## Ta(NH3)I2 adsorbed on N-terminated ε-TaN(10-11)
rev-vdW-DF2 results
remark: some starts fell apart, so it may be short-lived
smallest bond length between Ta of the adsorbate and N of the surface: 2.02 Å
shortest bond from adsorbate Ta to surface Ta: 2.66 Å
smallest bond length between I of the adsorbate and Ta of the surface: 2.96 Å
longest intra-adsorbate Ta-I bond length: 2.99 Å
Ta–N bond length in the adsorbate: 2.32 Å
longest intra-adsorbate N-H bond length: 1.03 Å